First-principles data

formula	symmetry	system	functional	remark	highest Γ-point phonon frequency [cm^-1]
C11b Cr2Al	I4/mmm	+1% uniaxial strain along [100]	hybrid DFT (HSE06)	without LO-TO splitting	436